Task: estimate the hybrid DFT (HSE06) result for a sheet of Hf2Pt2Se3S5.
Answer: calculated band gap 1.68 eV